Calculated properties

compound; symmetry; system; method; theoretical band gap [eV]; experimental value
Bi2SSeCl2; Cm; -; HSE06+D3; 2.10; -
BaCu2HfSe4; I222; (001) surface, 12.7 Å film; HSE06; 2.65; -
cadmium sulfide (CdS); R3m; (11-20) surface, film 6.2 angstroms in thickness; HSE06; 2.84; bulk CdS (P63mc): band gap = 2.4 eV (bulk)
Pt2NiAl3; P4/mmm; -; PBEsol; 0.00; -
SnPdScLi; F-43m; (110) surface, film 6.8 angstroms in thickness; HISS+SOC; 0.00; -
Li2NaSb; Fm-3m; (110) surface, film 12.0 angstroms in thickness; MS0; 1.09; -
AlCr4V; -; (101)-oriented film, thickness of about 8 Å, with substitution of the outermost Cr by W; PBEsol; 0.00; -
ordered Mg0.4Cd0.2Zn0.4Se; R3m; (11-20) surface, film 6.2 angstroms in thickness; HSE06; 2.96; -
CoIr3Ru; -; (001)-oriented film, ca. 10 Å thick, in the ordered crystal's own setting, outermost Ir sites occupied by Ni; PBEsol+DMFT; 0.00; -
Hf4Zr3Ti; Pmn21; (010) surface, 12.6 Å film; HSE06; 0.00; -
Y4N2S2Se; C2/m; (010) surface, 5.7 Å film; r2SCAN; 1.27; -
Ru5Pt4; I4/mmm; -; r2SCAN+SOC; 0.00; -